Calculated properties

compound  space group  experiment  functional  result
rhombohedral Al4C3  -  band gap = 3.0 eV (approximate value)  HSE06  calculated bandgap energy 2.2 eV
Ba2YCu2CoO7  #47  -  r²SCAN, for the best-conducting or the mean polarisation  lowest plasmon energy for the most conductive or the average polarisation 2.22 eV